Computed values

GaAlZn$_4$Hf$_{10}$ (Cmmm)
functional: r²SCAN
ΔH$_f$: -0.22 eV per atom

TiNb2As (I-4)
functional: SevenNet-l3i5 (machine-learned potential)
ΔH$_f$: -0.51 eV per atom